First-principles data

## Cr2OSe (P-4m2, tetragonal), spin polarisation off
DFT-LDA results
remark: doubtful
E − E(FM start): 54.16 meV per Cr atom